Simulation summary

LDA + Kubo-Greenwood on PBEsol geometries gives randomly placed Ti atoms on Al sites in RuAl in Pm-3m (11.8 per 100 lattice sites, or 24% of the Al sites, atoms at rest, averaged over directions) a residual resistivity of 35.6 μΩ cm and a residual resistivity per defect concentration of 3.0 μΩ cm per % of sites.
PBEsol + Kubo-Greenwood gives randomly distributed Nb_Ti substitutional defects in orthorhombic TiSi$_2$ in Fddd, No. 70 (9% of Ti sites, equivalent to 2.9 per 100 total lattice sites, no thermal vibrations, isotropic average) (remark: the extrapolation to zero broadening is over 20% unsure; may be somewhat high, as the method gives the perfect crystal a resistivity too) a residual resistivity of 6.0 μΩ cm and a residual resistivity per defect concentration of 2.1 μΩ cm per % of sites.
LDA + Kubo-Greenwood on PBEsol geometries gives randomly distributed Sb_Ru substitutional defects in hexagonal Ru in P6$_3$/mmc, No. 194 (c = 3.1/100 per lattice site, no phonons, direction-averaged) a residual resistivity of 26.4 μΩ cm and a residual resistivity per defect concentration of 8.4 μΩ cm per % of sites.
PBEsol + Kubo-Greenwood gives randomly distributed Cu_Ni substitutional defects in orthorhombic NiSi in Pnma, No. 62 (24% of Ni sites, equivalent to 12.0 per 100 total lattice sites, no thermal vibrations, isotropic average) (remark: a cell changed shape, which a film might not allow) a residual resistivity of 15.5 μΩ cm and a residual resistivity per defect concentration of 1.3 μΩ cm per % of sites.
PBEsol + Kubo-Greenwood gives randomly distributed F_Rh substitutional defects in cubic Rh in Fm-3m, No. 225 (c = 5.8/100 per lattice site, no phonons, direction-averaged) (remark: many defects may have changed form on relaxing) a residual resistivity of 21.5 μΩ cm and a residual resistivity per defect concentration of 3.7 μΩ cm per % of sites.